Computed values

Calculations on B3 La1 Ni1 O7 (space group Cmme) with r²SCAN+U yield a calculated direct gap E_g^dir of 3.94 eV.